| crystal | symmetry | case | method | remark | E<sub>vac</sub> − E<sub>F</sub> [eV] |
|---|---|---|---|---|---|
| tetragonal ScSbSe(110) | #129 | 5.4 Å film | HISS | doubtful | 3.3 |
| Cu3In | P63/mmc | (0001) surface, 4.3 Å film | DFT-PBEsol | - | 4.5 |
| monoclinic Cr<sub>2</sub>AgS<sub>4</sub>(001) | #12 | 15.8 Å film | DFT-r2SCAN | - | 5.3 |
| Cd4FeOSe4 | I-4 | (100) surface, 9.1 Å film | DFT-PBEsol | - | 4.7 |